| Crystal | Space group | System | Theory | Remark | Result |
|---|---|---|---|---|---|
| VMoGe₄ | Cmmm | - | r²SCAN | - | ρ(300 K) 21.5 uOhm cm |
| Rh₂Cd₃AuZn₆ | I4mm | - | r²SCAN+SOC | doubtful: the cell and its end members may not have kept one structure | mixing enthalpy with respect to P4/mmm RhAu₂Zn₃ and P4/mmm RhCd₂Zn₃ -12.09 meV atom⁻¹ |
| AlGaNP | P1 | - | LDA | - | calculated bandgap 0.00 eV |
| InAlAsSb | Pmm2 | pressure: 2 GPa | r²SCAN | - | calculated minimum vertical band gap 0.689 eV |
| Al₇Sb | P6̄m2 | - | MACE-MPA-0 (machine-learned potential) | - | V/N 18.2 Å3/atom |
| InAuNiSn | P3m1 | (112̄0) in-plane biaxial strain of +0.75% | HSEsol+SOC | - | calculated bandgap 0.00 eV |
| ZnCdSe₂ | P3m1 | SL with (m, n) = (2, 2) | PET-OMAD-S+D3(BJ) (machine-learned potential) | - | directionally averaged lattice thermal conductivity κL at 300 K 3.284 W/m-K; κL (⊥ c, 300 K) 3.470 W/m-K; c-axis lattice thermal conductivity at 300 K 2.913 W/m-K; directionally averaged lattice thermal conductivity at 300 K without isotope scattering 3.346 W/m-K |
| CdZnS2 | Cm | - | optB88-vdW | - | E_form -0.84 eV per atom |
| HfVTi₂N₄ | Pmm2 | - | PET-MAD-S 1.6 (machine-learned potential) | - | bulk modulus B 262 GPa |
| MgZn3Ge4As8 | P1 | - | optB88-vdW | doubtful: it includes the strain energy of another functional's geometry | E_form -0.16 eV per atom |
| antiperovskite Sc3InN | Pm-3m | -3% uniaxial strain along [111] | WC | - | mean density of states in a window of roughly ±0.2 eV centred on EF 0.466 states/eV per atom |
| In₂CCl₂ | P3̄m1 | - | PBEsol | - | second-order elastic constant C33 4.74 GPa; second-order elastic constant C44 0.80 GPa; Hill-averaged Poisson ratio 0.247 |
| NiSi | Pmmn | - | AM05 | - | mean density of states in a window of roughly ±0.2 eV centred on EF 0.275 states/eV per atom; ⟨vF⟩ 5.922 10⁵ m/s |
| TiTaCN | R3̄m | - | r²SCAN | - | E_form -1.24 eV per atom |
| TiHf | Pmma | - | HSE06 | - | mean density of states in a window of roughly ±0.2 eV centred on EF 0.556 states/eV per atom; ⟨vF⟩ 4.395 10⁵ m/s |
| MgHfN₂ | I4₁/amd | - | PET-MAD-S 1.6 (machine-learned potential) | - | directionally averaged lattice thermal conductivity κL at 300 K 15.88 W/m-K; κL (⊥ c, 300 K) 15.29 W/m-K; c-axis lattice thermal conductivity at 300 K 17.05 W/m-K; directionally averaged lattice thermal conductivity at 300 K without isotope scattering 16.22 W/m-K |